Cu2Ga2S3Se (C2) by PBE (remark: doubtful: it includes the strain energy of another functional's geometry) -> formation energy per atom -0.5 eV/atom